* Cd2MnV2O8 [Cmce]: PBE+U net magnetic moment μ 0.39 μB per atom
* B2NP [R3m]: PET-MAD-S 1.6 (machine-learned potential) frequency of the lowest Γ-point optical mode (negative values denote imaginary frequencies) 309.2 cm⁻¹
* ordered ZrS1.5Te0.5 [P3m1]: PBE+rVV10L (remark: doubtful: it includes the strain energy of another functional's geometry) ΔEf -1.26 eV atom⁻¹
* Hf2SnSiO8 [I-4m2], -4.5% biaxial strain in the (110) plane: DFT-PBEsol average volume per atom 11.4 Å^3/atom
* GeS2 [P3221]: DFT-HSE06 calculated VBM–CBM gap 2.69 eV [observed: GeS2 (phase not stated): band gap = 3.4 eV]
* Mg3Zn2CdS3Se3 [P31m], +1.2% uniaxial strain along [0001]: DFT-PBEsol hole conductivity effective mass (directional harmonic mean) 0.338 m_e, E_strain 0.704 meV atom⁻¹, stress along the uniaxial loading direction (positive for tension) 0.819 GPa
* Ge2SbGaS5 [P3m1]: rev-vdW-DF2 (remark: doubtful: the gap is so narrow that the bands may be inverted) electron effective mass m* 0.26 m_e
* MnFeAl2Sn2 [P-4m2], biaxially strained by -1.2% in the (001) plane: r2SCAN+rVV10 net magnetic moment μ 0.71 μB per atom